Rb2LuGaBrCl5 (P1) by r2SCAN → conduction-band effective mass 0.74 mₑ
SnAg2BeTe2Se2 (#5) by PBEsol (remark: doubtful: the gap is so narrow that the bands may be inverted) → conduction-band effective mass 0.05 mₑ
Bi3SbSe2Te4 (R3m) by r²SCAN+D3(BJ) → conduction-band effective mass 0.17 mₑ
Mg<sub>2</sub>HgZn<sub>3</sub>Te<sub>6</sub> (P3m1) by HSEsol → conduction-band effective mass 0.11 mₑ
MgHgTe<sub>2</sub> (I-42d) by r²SCAN-L → conduction-band effective mass 0.12 mₑ
BeZnCd<sub>2</sub>SeTe<sub>3</sub> (Amm2) by r2SCAN → conduction-band effective mass 0.13 mₑ
Sc4La3BiO12 (P1) by r2SCAN (remark: doubtful) → conduction-band effective mass 0.85 mₑ
PdS<sub>6</sub>F<sub>2</sub> (C2/m) by HLE16 → conduction-band effective mass 1.35 mₑ
SrCaNH (R3m) by PBEsol+D3(BJ) → conduction-band effective mass 0.67 mₑ
Cs<sub>2</sub>PbClBr<sub>5</sub> (I4mm) by r2SCAN → conduction-band effective mass 0.34 mₑ
NaAgSeTe<sub>2</sub> (C2/c) by HSE06 (remark: doubtful) → conduction-band effective mass 0.47 mₑ
Na<sub>3</sub>LiCl<sub>2</sub>I<sub>2</sub> (C2) by PBEsol → conduction-band effective mass 0.39 mₑ
Ga<sub>6</sub>AlAsSb<sub>6</sub> (Imm2) by r2SCAN → conduction-band effective mass 0.04 mₑ
LiNbRhIn (F-43m) by MS-B86bl → conduction-band effective mass 0.33 mₑ
AlGaAs<sub>2</sub>O<sub>8</sub> (I-4m2) by PBEsol+D3 → conduction-band effective mass 0.24 mₑ
AgAlSiTeSe<sub>3</sub> (P1) by r2SCAN → conduction-band effective mass 0.24 mₑ
CdHfN2 (I-42d) by MS-B86bl → conduction-band effective mass 0.47 mₑ
LiCa<sub>2</sub>SbO (P4/mmm) by r2SCAN → conduction-band effective mass 0.16 mₑ
K<sub>2</sub>LiIrCl<sub>6</sub> (I4/m) by LDA → conduction-band effective mass 1.18 mₑ
KAuTe<sub>2</sub> (P4/mbm) by HSE06 → conduction-band effective mass 0.55 mₑ
Rb<sub>2</sub>TaSI<sub>5</sub> (I4mm) by OFR2 (remark: doubtful) → conduction-band effective mass 0.83 mₑ
LiAgAl<sub>2</sub>Se<sub>4</sub> (I-42m) by PBEsol → conduction-band effective mass 0.19 mₑ
RbRhO<sub>2</sub> (R-3m) by r2SCAN (remark: doubtful) → conduction-band effective mass 1.82 mₑ
KRhSe<sub>2</sub> (R-3m) by r²SCAN-L → conduction-band effective mass 0.36 mₑ
MgZn<sub>2</sub>SSe<sub>2</sub> (I-4m2) by BEEF-vdW → conduction-band effective mass 0.16 mₑ
NaAlSiO<sub>4</sub> (I-4) by SCAN+rVV10 → conduction-band effective mass 0.48 mₑ
InGa<sub>2</sub>P<sub>2</sub>As (I-4m2) by vdW-DF3-opt2 → conduction-band effective mass 0.04 mₑ
Na<sub>2</sub>AgAsO<sub>4</sub> (I-4) by PBEsol → conduction-band effective mass 0.39 mₑ
lithium zinc phosphate (I-4) by PBEsol → conduction-band effective mass 0.53 mₑ
Ba<sub>2</sub>AgAs (Fm-3m) by r2SCAN → conduction-band effective mass 0.15 mₑ
KLiO (F-43m) by PBEsol → conduction-band effective mass 0.45 mₑ
Tl<sub>2</sub>PbBr<sub>2</sub>I<sub>2</sub> (C2/m) by LDA → conduction-band effective mass 0.45 mₑ